Compound; Case; Theory; Remark; Transition-state Bader charge of the reacting O atom [e]; Transition-state Bader charge of the reacting Ru atom [e]; Transition-state Bader charge of the reacting C atom [e]
methyl-terminated amorphous SiO₂ with residual OH (2.8 Si-CH₃ and 1.4 OH per nm²), a model of SiOCH; "reaction Ru(tmm)(CO)3 → Ru(tmm)(CO)2* + CO (Ru(tmm)(CO)3 = tricarbonyl(trimethylenemethane)ruthenium) at a full inhibitor layer of tris(dimethylamino)(methyl)silane (bound by SiMe(NMe2)3 + H* → SiC5H15N2* + C2H7N; 0.7 per nm²), surface cell area 1.45 nm²"; r2SCAN+rVV10; "one patch of a glass that a learned potential made; the slab may have a lower form"; -1.67; 0.85; 1.17